Computed values

| Crystal | Space group | System | Method | Result |
|---|---|---|---|---|
| orthorhombic Y2Ir2Cu | #71 | -3% [010] uniaxial strain | MACE-MPA-0 (machine-learned potential) | E_strain 5.097 meV/atom; stress along the uniaxial loading direction (positive for tension) -2.825 GPa |
| Rb2PdOSe | Imm2 | +5.4% shear strain between [010] and [001] | BLYP | E_strain 0.866 meV/atom; shear stress component 0.192 GPa |